crystal  symmetry  case  functional  remark  only stable charge state [e]
Aurivillius-phase SrBi2Ta2O9  Cmc21  Ca on Sr's site  DD-RSH-CAM  a further charge may be stable  0.00